DFT results

| formula | symmetry | theory | result |
|---|---|---|---|
| rhombohedral Y2Zr2N3 | R-3m, no. 166 | GGA-PBEsol | mass density 6.36 g/cm3; energy relative to competing phases 58 meV/atom; DOS at EF 0.59 per eV per atom |
| cubic MnRh3 | Pm-3m, no. 221 | r²SCAN | mass density 10.99 g/cm3; energy relative to competing phases 6 meV/atom; cohesive energy per atom 5.09 eV/atom; DOS at EF 1.02 per eV per atom |
| Au2HgGa2 | P63/mmc | r²SCAN | mass density 11.89 g/cm3; energy relative to competing phases 43 meV/atom; cohesive energy per atom 2.73 eV/atom; DOS at EF 0.32 per eV per atom |
| rhombohedral Rb3Ag3P2 | R-3m, no. 166 | r²SCAN | mass density 4.63 g/cm3; energy relative to competing phases -51 meV/atom; cohesive energy per atom 2.60 eV/atom |
| triclinic Rb2Li2SiO4 | P-1, no. 2 | r²SCAN | mass density 3.60 g/cm3; energy relative to competing phases -18 meV/atom; cohesive energy per atom 4.69 eV/atom |
| orthorhombic PtSn4 | Ccce, no. 68 | r²SCAN | mass density 9.29 g/cm3; energy relative to competing phases 43 meV/atom; cohesive energy per atom 3.96 eV/atom; DOS at EF 0.29 per eV per atom |
| monoclinic HgFe2(AsO4)2(OH)2 | P21/c, no. 14 | r²SCAN+U | mass density 5.21 g/cm3; energy relative to competing phases 3 meV/atom |
| HfNb5 | Cmmm | r²SCAN | mass density 9.54 g/cm3; energy relative to competing phases 37 meV/atom; cohesive energy per atom 6.37 eV/atom; DOS at EF 1.34 per eV per atom |